According to DFT-PBEsol, C at the Σ17 (530)[001] symmetric tilt grain boundary in bcc Mo (1.15 solute atoms per nm²) (remark: the same calculation in r2SCAN missed its lab check) has a minimum segregation energy over all sites, relative to the most stable bulk Mo site (negative if bound) of -2.22 eV.